crystal & space group & case & functional & distance from the Si atom to its nearest neighbour, O (charge +6) [Å] & displacement of the Si atom from the lattice site (charge +6) [Å] & distance from the Si atom to its nearest neighbour, O (charge +4) [Å] & displacement of the Si atom from the lattice site (charge +4) [Å] & distance from the Si atom to its nearest neighbour, O (charge +2) [Å] & displacement of the Si atom from the lattice site (charge +2) [Å] \\
\hline
ZrHfO$_4$ & P$\bar{1}$, No. 2 & point defect $\mathrm{Si_{O}}$, ordered alloy, Wyckoff position 2i with 1 Hf, 2 Zr and 1 O neighbors at an average distance of 2.20 Å & DFT (r2SCAN) & 1.71 & 1.94 & 1.67 & 1.39 & 1.72 & 1.36 \\